Computed values

Q: What does r2SCAN give for Al<sub>2</sub>Au<sub>2</sub>Sn (P3m1, #156) (on the lattice of Ga2Au2Sn)?
A: The average DOS within approximately ±0.2 eV of the Fermi level is 0.410 states/eV per atom.

Task: estimate the SevenNet-0 (machine-learned potential) result for SrMnGa (P4/nmm, #129).
Answer: lowest Γ-point phonon frequency excluding acoustic modes (imaginary reported as negative) 70.62 cm-1